| Crystal | Symmetry | Theory | Result | experiment |
|---|---|---|---|---|
| LaZnSn | P63/mmc | DFT-r2SCAN | density 6.80 g/cm³; energy above competing phases -90 meV/atom; cohesive energy 3.66 eV/atom; states at Fermi level 0.15 per eV per atom | - |
| trigonal GdLiBr | #164 | r2SCAN+rVV10 | density 4.82 g/cm³; energy above competing phases 288 meV/atom; cohesive energy 3.33 eV/atom; states at Fermi level 0.04 per eV per atom | - |
| Ti5MoN6 | C2/m | DFT-r2SCAN | density 6.07 g/cm³; energy above competing phases 34 meV/atom; cohesive energy 6.49 eV/atom; states at Fermi level 0.44 per eV per atom | - |
| brownmillerite Al<sub>2</sub>Ca<sub>2</sub>O<sub>5</sub> | - | DFT-r2SCAN | density 3.50 g/cm³; energy above competing phases -1 meV/atom; cohesive energy 6.15 eV/atom | density 3480 kg/m³ (orthorhombic, prepared at 2500 MPa, X-ray density) |
| V5Ge2B | I4/mcm | DFT-r2SCAN | density 6.88 g/cm³; energy above competing phases 49 meV/atom; cohesive energy 5.16 eV/atom; states at Fermi level 0.54 per eV per atom | - |
| Na2BaMg(PO4)2 | P-3 | DFT-r2SCAN | density 3.90 g/cm³; energy above competing phases -28 meV/atom; cohesive energy 5.34 eV/atom | - |
| α-Fe<sub>2</sub>O<sub>3</sub> | #167 | r2SCAN+U | density 5.23 g/cm³; energy above competing phases -110 meV/atom | density 5.24 g/cm³ (α, mineral) |
| barium platinate | P6_3mc | DFT-r2SCAN | density 8.07 g/cm³; energy above competing phases 23 meV/atom; cohesive energy 4.96 eV/atom | - |
| trigonal BaBe<sub>2</sub>P<sub>2</sub>O<sub>8</sub> | #164 | DFT-r2SCAN | density 3.48 g/cm³; energy above competing phases -57 meV/atom; cohesive energy 5.94 eV/atom | BaBe2P2O8 (minjiangite, P6/mmm): density 3.49 g/cm³ (single crystal, calculated from X-ray cell) |
| tetragonal Pt<sub>2</sub>Fe | #139 | DFT-r2SCAN | density 17.18 g/cm³; energy above competing phases 5 meV/atom; cohesive energy 5.65 eV/atom; states at Fermi level 0.57 per eV per atom | - |
| tetragonal MoMg<sub>3</sub>N<sub>4</sub> | #121 | DFT-r2SCAN | density 3.63 g/cm³; energy above competing phases 39 meV/atom; cohesive energy 4.70 eV/atom | - |
| orthorhombic RuZnO<sub>4</sub> | #65 | DFT-r2SCAN | density 6.04 g/cm³; energy above competing phases 78 meV/atom; cohesive energy 4.28 eV/atom; states at Fermi level 0.14 per eV per atom | - |
| orthorhombic VCrMgO<sub>4</sub> | #74 | r2SCAN+U | density 4.31 g/cm³; energy above competing phases 5 meV/atom | - |
| monoclinic IrSbSe<sub>4</sub> | #12 | vdW-DF-cx | density 7.57 g/cm³; energy above competing phases 13 meV/atom | - |
| VFeP | Pnma | DFT-r2SCAN | density 6.77 g/cm³; energy above competing phases -75 meV/atom; cohesive energy 4.95 eV/atom; states at Fermi level 0.24 per eV per atom | - |
| cubic ErRb<sub>3</sub>F<sub>6</sub> | #225 | r2SCAN+rVV10 | density 4.23 g/cm³; energy above competing phases 72 meV/atom | - |
| monoclinic TcCu<sub>2</sub>I<sub>6</sub> | #14 | DFT-r2SCAN | density 5.07 g/cm³; energy above competing phases 29 meV/atom; cohesive energy 2.60 eV/atom | - |
| Ga2TeSe2 | I41md | r2SCAN+rVV10 | density 4.98 g/cm³; energy above competing phases -10 meV/atom; cohesive energy 3.38 eV/atom | - |
| MgGaO(PO4) | C2/c | DFT-r2SCAN | density 3.98 g/cm³; cohesive energy 5.30 eV/atom | - |
| Ag2BeGeSe4 | I-4 | DFT-r2SCAN | density 5.53 g/cm³; energy above competing phases 8 meV/atom; cohesive energy 3.36 eV/atom | - |
| beta-MoB | #63 | DFT-r2SCAN | density 8.60 g/cm³; energy above competing phases 12 meV/atom; cohesive energy 6.41 eV/atom; states at Fermi level 0.43 per eV per atom | density 8.5 g/cm³ (β, orthorhombic) |
| trigonal CrYTeO<sub>6</sub> | #163 | DFT-r2SCAN | density 5.49 g/cm³; energy above competing phases -15 meV/atom; cohesive energy 5.34 eV/atom | - |
| Hg2Mo2O7 | P-1 | DFT-r2SCAN | density 7.05 g/cm³; energy above competing phases -7 meV/atom; cohesive energy 4.55 eV/atom | - |
| ErAgSn | P-62m | DFT-r2SCAN | density 9.49 g/cm³; energy above competing phases 21 meV/atom; states at Fermi level 0.13 per eV per atom | - |